Simulation summary

tetragonal GdVO4 (gadolinium orthovanadate) [I4_1/amd, No. 141], Sr_Gd defect, 1 in 6; vdW-DF2 (remark: doubtful: it includes the strain energy of another functional's geometry); substitution energy 3.91 eV
PbSnSTe [P-1], I substituting for Te (next to 4 Pb and 2 Sn), 1 in 8; DFT (PBEsol) (remark: doubtful); substitution energy -0.21 eV
YZr2Zn9 [C2/m], Na substituting for Zr, 1 in 6; r²SCAN+SOC (remark: doubtful: it includes the strain energy of another functional's geometry); substitution energy 1.27 eV
Cd3ZnSe2Te2 [Pm], Cu substituting for Cd (site 2 of 3), 1 in 12; PET-MAD-S 1.6 (machine-learned potential); substitution energy 1.41 eV